marcasite LiO$_2$; r2SCAN+rVV10; theoretical density 2.45 g cm⁻³; E$_{hull}$ (compound itself excluded from the hull) 29 meV/atom; cohesive energy (E$_{coh}$) 3.46 eV atom⁻¹
ordered Ge$_{0.5}$Si$_{0.5}$Se$_2$ in P2$_1$; r2SCAN+rVV10; average volume per atom 27.2 Å3/atom